DFT results

v2-sregTM gives In5Te6 (space group C2/m) (-1.5% biaxial strain in the (010) plane) a density of states within about 0.4 eV of the Fermi level of 0.305 states/eV per atom.

DFT-r2SCAN gives Pd5Co2SiGe3 (space group P3m1) a density of states within about 0.4 eV of the Fermi level of 0.538 states/eV per atom.

optB88-vdW predicts that rhombohedral FeGeIrMo (space group R3m) has a density of states within about 0.4 eV of the Fermi level of 0.950 states/eV per atom and a largest spin moment on one atom of 2.470 μB.

DFT-PBEsol predicts that MnZn12 (space group Im-3) (on the lattice of MnAl12) has a density of states within about 0.4 eV of the Fermi level of 0.423 states/eV per atom, a spin polarisation near the Fermi level of -12.04 % and a largest spin moment on one atom of 2.940 μB.

PBEsol+SOC predicts that tetragonal GeLaMn2Si (space group I4mm) (spin-polarized, FM) has a density of states within about 0.4 eV of the Fermi level of 0.702 states/eV per atom, a largest spin moment on one atom of 1.899 μB and a largest orbital moment on one atom, in size of 0.027 μB.

DFT-PBEsol predicts that monoclinic BaGd2S3 (space group C2/m) (cell parameters taken from BaGd2Se3) has a density of states within about 0.4 eV of the Fermi level of 2.016 states/eV per atom and a largest spin moment on one atom of 6.873 μB.

mTASK gives monoclinic C4H9As7 (space group P21/m) a density of states within about 0.4 eV of the Fermi level of 0.058 states/eV per atom.

DFT-HSE06 predicts that CaZn (space group Pm-3m) has a density of states within about 0.4 eV of the Fermi level of 0.516 states/eV per atom.